Calculated properties

non-crystalline Ga2O3, O atom (bonded to 3 Ga at 1.82 to 2.15 Å), pristine, quenched model 7 by r²SCAN with semicore states (remark: such values missed their lab check; a learned potential made the glass) -> C_Q (e²qQ/h) of ¹⁷O 5.87 MHz
gaseous WHF5, name: pentafluorohydridotungsten by binary-encounter-Bethe (BEB) theory on G0W0 levels//ωB97X-D3(BJ) (remark: not checked against measurements) -> maximum total electron-impact ionization cross section 10.2 Å², peak position of the electron-impact ionization cross section 114 eV
α-cristobalite SiO2(101) surface with 4.9 single silanol groups/nm², reaction O-Si(SiCl3)Cl2* + tBuOH → O-Si(SiCl3)Cl(OtBu)* + HCl (co-reactant's ligand exchange; following O-H* + Si2Cl6 → O-Si(SiCl3)Cl2* + HCl; the grafted Si is bonded to one O of the surface; SiCl3 = trichlorosilyl), simulation box cross-sectional area: 1.63 nm2 by rev-vdW-DF2//r²SCAN+rVV10 (remark: not checked against measurements) -> energy of adsorption of the unreacted species (exothermic taken as negative) -0.82 eV, overall reaction energy ΔE (isolated reactants → isolated products) -0.31 eV, reaction energy from isolated reactants to adsorbed products (before desorption) -0.78 eV, energy change on desorption of the product molecule (adsorbed → gas) 0.46 eV
θ-Al2O3, N-F pair (N_O–F_O), S = 1/2 center of charge +1 and roughly C1 symmetry, on one O site coordinated by 3 Al at 1.83 Å on average and another by 3 Al at 1.79 Å on average by HSE06 -> N↑ − N↓ summed over all Al atoms 0.01 electrons, N↑ − N↓ summed over all F atoms 0.00 electrons, N↑ − N↓ summed over all N atoms 0.85 electrons, N↑ − N↓ summed over all O atoms 0.14 electrons
W(110) with 0.9 F/nm² on the terrace, etch step *WOF + *F → WOF2(g) (the W is an adatom, and takes F from the terrace), periodic surface cell, 1.13 nm² in area by RPBE//r²SCAN+rVV10 (remark: not checked against measurements; a structure isn't fully relaxed; its electronic state is in doubt; the open-shell product is less sure) -> energy of the desorbed gaseous product relative to its adsorbed state 3.56 eV
(10-10) face of AlN with all outermost Al singly NH2-terminated and all outermost N singly H-terminated, reaction N-AlH2(NMe3)* + NH3 → N-AlH(NH2)(NMe3)* + H2 (co-reactant's ligand exchange; following N-H* + AlH3(NMe3) → N-AlH2(NMe3)* + H2; the grafted Al is bonded to one N and two NH2 of the surface), simulation box cross-sectional area: 0.93 nm2 by transition-state theory on rev-vdW-DF2//r²SCAN+rVV10 (remark: r2SCAN+rVV10 missed its lab check on barriers) -> log10(k_f/s⁻¹) at 300 °C starting from the adsorbed pre-reaction complex 6.6, log10(k_f/s⁻¹) at 400 °C starting from the adsorbed pre-reaction complex 7.4
InAl3As4 (space group P-43m), Cr on In's site, an ordered alloy by HSE06 -> distance between Cr and its nearest neighbor As in the +1 charge state 2.46 Å, Cr displacement from the ideal lattice site, charge state +1 0.02 Å, distance between Cr and its nearest neighbor As in the 0 charge state 2.48 Å, Cr displacement from the ideal lattice site, charge state 0 0.10 Å, distance between Cr and its nearest neighbor As in the -1 charge state 2.52 Å, Cr displacement from the ideal lattice site, charge state -1 0.00 Å
zinc blende Ge0.5Si0.5, Pt interstitial (Pt_i), modeled as ordered, uncharged defect by PBEsol (partly with r²SCAN force constants) + T-matrix and Boltzmann transport (remark: the same calculation in r2SCAN missed its lab check; may not be converged in the phonon mesh; rough, as it's largely extrapolated to long waves; from a small supercell, whose images affect the defect strongly; the real, disordered material conducts heat much less well; rough, as an atom is too loosely held to be harmonic) -> phonon heat conductivity for 1 × 10²¹ defects per cubic centimeter at room temperature 8.26 W m⁻¹ K⁻¹
atomistic model 2 of the all-amorphous SiO2-on-InGaZnO4 stack, O atom (bonded to 1 Ga at 1.82 Å, 1 Zn at 1.98 Å and 1 In at 2.05 Å; 2.1 Å from the defect's centre; 1.8 Å into the amorphous InGaZnO4 from the interface) at a Ga vacancy with added H (charge -2; 1.1 Å into the amorphous InGaZnO4 from the interface) in a stack by PBEsol ΔSCF on HSE06 geometries (remark: atoms' shifts narrowly missed their lab check; one small model of the interface; includes a wider rearrangement of the stack; atoms move off their sites) -> O 1s core-level shift with respect to the mean binding energy in the interior of a-InGaZnO4 without the defect -0.99 eV, initial-state (IS) core-level shift ΔE_IS of O 1s, with the mean binding energy inside the defect-free amorphous InGaZnO4 taken as zero -1.20 eV, final-state shift ΔE_FS(O 1s) vs. the mean line inside a-InGaZnO4 without the defect 0.21 eV
diamond cubic Si (space group #227), N-C pair (N_i–C_i), N↑ − N↓ equivalent to 1 μB at q = 0 and 0 μB at q = -1 by r²SCAN (remark: such values missed their lab check) -> ΔE_rel at q = 0, initial geometry q = -1 0.07 eV, Huang–Rhys factor in charge state 0, starting from the geometry of charge state -1 2.0, effective phonon energy at charge 0, 0/-1 configuration coordinate 35 meV, ΔE_rel at q = -1, initial geometry q = 0 0.07 eV, Huang–Rhys factor in charge state -1, starting from the geometry of charge state 0 2.0, effective phonon energy at charge -1, 0/-1 configuration coordinate 36 meV
ZrI4-then-SiH3CH3 thermal ALD process for ZrSi2 on Si-terminated ZrSi2(021) (axes c < a < b), doses: 10 Pa for 2 s then 100 Pa for 10 s, with 5 s purges by a mean-field microkinetic model on r²SCAN+rVV10//rev-vdW-DF2 (worse than guessing on published processes) (remark: this model missed its lab check; saturation is unsure, as dense layers rebuild the surface; no growth of ZrSi2, with solid SiC favoured; that may be false, as this functional puts deposition too far uphill) -> net Si growth per cycle at 200 °C 0.00 atoms/nm², net Zr growth per cycle at 200 °C 0.00 atoms/nm²
H/Ge(111) at a coverage of one H on every top-layer Ge atom, etch step (*Ge)3GeH + F2(g) → (*Ge)2GeHF + *GeF (F2 breaking the Ge-Ge back bond), simulation box with 1.25 nm² in-plane area by HSE06-D3(BJ)//r²SCAN+rVV10 (remark: its k-points omit Γ, so the gap may be too wide) -> calculated band gap of the thin slab before the reaction step, including surface states 1.82 eV, position of the slab's highest filled level prior to reaction, with the vacuum level set to zero -4.86 eV, vacuum-referenced lowest unoccupied eigenvalue of the slab prior to the step -3.04 eV, calculated thin-slab E_gap incl. surface states after reaction and desorption of any volatile product 1.94 eV, top of the slab's occupied states relative to vacuum at the end of the step, with any evolved gas removed -5.10 eV, lowest unoccupied energy level of the slab relative to vacuum after the reaction step and removal of any gaseous product -3.16 eV
third intermediate in the aqueous cleavage of the Si-N bond of SiCl(OH)2-NHSiH3 (a cluster model of nitride with leftover Cl) by F⁻ with NH4⁺, 3 further explicit waters, etchant at 1 mol/L, its parts already together, associative path; at this point: adduct by B3LYP-D4/C-PCM -> internuclear distance of the scissile Si–N bond to the leaving group 1.968 Å, d(Si–F) of the new bond 1.636 Å, angle between the newly formed bond and the leaving-group bond 88 deg
hydroxylated wurtzite ZnO(0001) (5.6 bridging OH/nm²), surface Zn atom (bonded to 3 O, and to N of the adsorbate; 1.2 Å below the adsorbate-free surface's top heavy atom; one of 2 alike) beside intact adsorbed SiMe2(NMe2)2, surface coverage 0.92 nm⁻² by PBEsol ΔSCF on r²SCAN+rVV10 geometries (remark: its lab check passed, but had no case like this; the slab has an unscreened polarization field; the slab's own field lowers the top's lines by roughly 0.2 eV against the substrate's; its calibration, in a metal, may not carry over; a bond of the surface opens) -> E_B(Zn 2p3/2) (adsorbate-free surface E_vac = 0, calibrated to one experimental line) 1024.23 eV
gas-phase formation of Ti(NH2)2Br2 and HBr from Ti(NH2)Br3 and NH3 by protonolysis by CCSD(T)//ωB97X-D3(BJ) (remark: the same calculation in ωB97M-V missed its lab check on activation energies; the saddle lies below the separated products; its basis overbinds saddles with such heavy atoms, so the barrier is probably too low) -> Δ‡H at 298 K (singlet PES, referenced to separated reactants) 55.0 kJ/mol
SiH3CH3* → SiH2CH3* + H* on the Si-terminated Mo3Si(110) surface with 3.7 PF3/nm² preadsorbed, slab area 1.35 × 10⁻¹⁴ cm² per cell by r²SCAN+rVV10//rev-vdW-DF2 (remark: the same calculation in rev-vdW-DF2 missed its lab check on clean surfaces' barriers; the saddle has no imaginary mode on a rigid slab; the layer rearranges into a higher form than its reference, and a lower one may exist) -> energy of the activated complex relative to the reactant in the gas phase -1.04 eV, difference in gas-referenced transition-state energy between the covered and clean surfaces (covered − clean) 0.25 eV
Ruddlesden-Popper Sr5Ti4O13 supercell (2 f.u.) in which Hf replaces 1 of the Ti atoms, C2, zero stress by DD-PBE0 on r²SCAN+rVV10 geometries (remark: not checked against measurements) -> calculated energy band gap 3.5 eV
Ir(100) bearing a Cp adlayer, slab area 1.86 × 10⁻¹⁴ cm² per cell by optB88-vdW//rev-vdW-DF2 (remark: not checked against measurements; a forced packing, past saturation) -> adlayer formation energy per adsorbate at 3.8/nm², with gaseous CH4 and H2 as reference states 4.12 eV, adlayer formation energy per adsorbate at 4.3/nm², with gaseous CH4 and H2 as reference states 4.58 eV, adlayer formation energy per adsorbate at 4.8/nm², with gaseous CH4 and H2 as reference states 5.02 eV
Rh(hfac)* → Rh(CF3C(O)CC(CF3)O)* + H* over Rh(100), hfac being hexafluoroacetylacetonate, hfac: hexafluoroacetylacetonate by RPBE//rev-vdW-DF2 (remark: this method puts whole depositions too far uphill; a bond is so stretched that an adsorbate may be little more than its pieces; a ligand is bound by another atom than usual) -> ΔE_rxn (species adsorbed separately) 0.02 eV
cubic BN, vacancy-Si pair (V_N–Si_B), charge -1, spin 1/2, about C1 symmetry, nucleus: B with 4 N at 1.54 to 1.57 Å, 2.48 Å from the atom with the most spin by DD-PBE0 on HSE06 geometries -> isotropic hyperfine parameter a for ¹¹B 12.3 MHz, dipolar hyperfine coupling T of ¹¹B (A∥ = a_iso + 2T) 1.79 MHz, e²qQ/h for ¹¹B -0.14 MHz, integrated spin magnetization in the atom's Voronoi volume 0.014 electrons
bare monoclinic HfO2(-111), I atom (in I3Si; bonded to Si, and to Hf of the surface; one of 2 alike) of reacted SiI4 (split into I3Si (on Hf and O) and I (on Hf)), coverage 0.76 per nm² by HSE06 ΔSCF on r²SCAN+rVV10 geometries (remark: not checked against measurements; other products may be lower) -> I 3d5/2 BE shift (reference: I attached to Si in SiI4 vapor) -0.53 eV
4H-SiC, Cl substitutional on C (Cl_C), 4H polytype, charge +1, on the C site with 4 Si at 1.88 to 1.90 Å, atom: C with 4 Si at 1.82 to 1.91 Å, 3.1 Å from the defect by HSE06 ΔSCF on r²SCAN geometries (remark: such values missed their lab check; the ground state's spin is unsure) -> C 1s binding energy shift with respect to the corresponding site in the pristine bulk 0.78 eV, ΔE_B(C 1s) relative to the perfect-crystal C site average 0.75 eV
substitutional yttrium on an tantalum site in a-Ta50C25N25, site-averaged by PBEsol on r²SCAN geometries (remark: not checked against measurements; a learned potential made the glass) -> substitution energy relative to bulk Y and bulk Ta 0.68 eV
near-interfacial Ga_i defect in an a-Al2O3/a-InGa3Zn2O8 stack, 2.3 Å into the amorphous InGa3Zn2O8 from interface 1, bonded to 4 O at charge +3 by HISS (remark: one site in one model; shallow levels aren't counted; includes a wider rearrangement of the stack) -> charge state stable throughout the band gap of amorphous InGa3Zn2O8 3 e